Simulation summary

crystal	space group	system	functional	remark	result
VMoN₂	P3̄m1, #164	-	r2SCAN meta-GGA	-	average DOS within approximately ±0.2 eV of the Fermi level 0.461 states/eV per atom; Fermi-surface average of v_F 5.067 10⁵ m/s
ordered HgSe₀.₅Te₀.₅	P3m1, #156	-2.4% uniaxial strain along [11-20]	DFT (PBEsol)	-	average transverse strain 0.856 %
ordered In₀.₅Ga₀.₅Se	-	two-dimensional structure, +1% biaxial strain in its plane	DFT (PBEsol)	-	ionisation energy 5.79 eV
ordered MoS₁.₅Se₀.₅	P3m1, #156	+2.4% shear strain between [11-20] and [0001]	PET-OMAD-S+D3(BJ) (machine-learned potential)	without LO-TO splitting	highest phonon wavenumber at q = 0 (without LO–TO splitting) 461 1/cm
wurtzite Si₀.₅Ge₀.₅	P6₃mc, #186	-	SevenNet-l3i5 (machine-learned potential)	-	formation enthalpy 0.04 eV per atom
TaNbV₂O₁₀	Pm, #6	-1.2% biaxial strain in the (100) plane	PET-OMAD-S (machine-learned potential)	-	energy difference ΔE with respect to the unstrained lattice 3.895 meV/atom; average in-plane stress (tensile positive) -4.078 GPa
WTe2	-	sheet, +3% uniaxial strain in its plane, at right angles to a shortest lattice vector, other dimensions held	PET-OMat-S (machine-learned potential)	-	energy difference ΔE with respect to the unstrained lattice 10.96 meV/atom; σ_2D (uniaxial, tensile positive) 3.101 N/m
Ti₉Nb	P6̄m2, #187	at 10 GPa	DFT (PBEsol)	-	atomic volume 15.6 Å^3/atom
alpha-quartz SiO₂	P3₁21, #152	+2.4% biaxial strain in the (0001) plane	PW91	doubtful	direction-averaged hole mass m_h (harmonic mean) 3.382 m_0
TaSbV2O10	P4	-	DFT (PBEsol)	-	calculated bandgap 1.50 eV
MgNi₂P	Pnma, #62	-1% uniaxial strain along [001]	PET-MAD-S 1.6 (machine-learned potential)	-	energy difference ΔE with respect to the unstrained lattice 0.450 meV/atom; uniaxial stress (tension positive) -1.140 GPa
SnGe₂C₃	Cc, #9	P1 order	DFT (PBEsol)	-	theoretical density 6.323 g cm⁻³; nearest-neighbor distance averaged over all atoms 2.003 Å; length of lattice vector a 5.777 Å; b lattice parameter 10.02 Å; unit-cell edge length c 5.765 Å; β angle of the conventional unit cell 109.2 degrees
HgZn₅Te₆	Cm, #8	-3% biaxial strain in the (100) plane	DFT-LDA	-	calculated bandgap 0.64 eV
InYO3	P3m1	-	DFT (PBEsol)	-	formation enthalpy -2.57 eV per atom
ZrSnSe₄	-	two-dimensional structure, +2.4% biaxial strain in its plane	r2SCAN meta-GGA	-	electron affinity χ 6.25 eV
Zn4Se3Te	Cm	+3% uniaxial strain along [010], other dimensions held	HSE06@PBE	-	calculated direct band gap 1.646 eV